r²SCAN gives alpha-RuP$_{4}$ in No. 14 (temperature: 300) a lattice thermal conductivity κ$_{L}$ in the c direction at 300 K from the phonon BTE with the r2SCAN functional of 25.00 W/(m K).